DFT results

full-Heusler TiFe2Ge in Fm-3m | DFT-PBEsol | bulk modulus: 236 GPa